Simulation summary

At the r²SCAN+rVV10 level, Tl₂Ag₂GeTe₄ (Fmm2, No. 42) shows a distance to the next valence band of 0.25 eV.

According to r²SCAN, Sm₂PdO₄ (Cmce, No. 64) has a distance to the next valence band of 0.00 eV.

At the r²SCAN+rVV10 level, RbTlAgCl₃ (P2₁/m, No. 11) shows a distance to the next valence band of 0.22 eV.

According to r²SCAN, Rb2Hf3OF12 (R-3m) has a distance to the next valence band of 0.00 eV.

According to r²SCAN, LiSiBS₄ (I4̄, No. 82) has a distance to the next valence band of 0.41 eV.

At the r²SCAN level, MgGeB2O6 (C2/c) shows a distance to the next valence band of 0.57 eV.

At the r²SCAN+rVV10 level, Rb₂SnTeS₂ (C2/m, No. 12) shows a distance to the next valence band of 0.30 eV.

At the r²SCAN+rVV10 level, Ba₄AsPI₂ (P2/m, No. 10) shows a distance to the next valence band of 0.00 eV.

According to r²SCAN, GaN (P42/mnm) has a distance to the next valence band of 0.00 eV.

At the r²SCAN+rVV10 level, C₁₇H₄₀N₈O₁₀ (C2, No. 5) shows a distance to the next valence band of 0.01 eV.

At the r²SCAN level, CaC2-type barium carbide shows a distance to the next valence band of 0.82 eV.

At the r²SCAN level, CsNiCuH6 (P312) shows a distance to the next valence band of 0.00 eV.

At the r²SCAN+rVV10 level, C₂₀H₁₃N₃OS (P1̄, No. 2) shows a distance to the next valence band of 0.00 eV.

According to r²SCAN, AgCuIn₂S₄ (I4̄2m, No. 121) has a distance to the next valence band of 0.00 eV.

According to r²SCAN+rVV10, PaNBr (R3̄m, No. 166) has a distance to the next valence band of 2.76 eV.

According to r²SCAN, Li4Be3(PO4)3Br (P-43n) has a distance to the next valence band of 0.00 eV.